Simulation summary

Na2Si2O5 (amorphous), reaction Na-O + NH3 → Na-NH2 + H-O of one molecule with one Na-O bond, typical Na–O bond of 2.28 Å, with 5 O around the attacked Na and 1 Si plus 3 Na on the leaving O, at angles of 86°, 99° and 134° to the bond, after reaction
functional: r2SCAN+rVV10
remark: a learned potential made the glass; other bonds change too
Na(attacked)–O(leaving) distance: 3.00 Å
Na–N_mol distance at the attacked Na: 2.47 Å
distance between the N of the molecule and the transferred H: 3.28 Å
O(leaving)–H(transferred) distance: 1.06 Å